Q: What does HISS + transition-state theory with r²SCAN prefactors give for hydrogen interstitial defect in a-In-Ga-O, In/Ga = 1/5 (180-atom sample no. 4) (remark: a learned potential made the glass; the activation energy is too high, to judge by measurements)?
A: The log₁₀(D / cm² s⁻¹) at 100 °C for EF = E_CBM, including trapping at q = -1 is -22.9, the log₁₀(D / cm² s⁻¹) at 200 °C for EF = E_CBM, including trapping at q = -1 is -18.2, the log₁₀(D / cm² s⁻¹) at 300 °C for EF = E_CBM, including trapping at q = -1 is -15.1 and the log₁₀(D / cm² s⁻¹) at 400 °C for EF = E_CBM, including trapping at q = -1 is -13.0.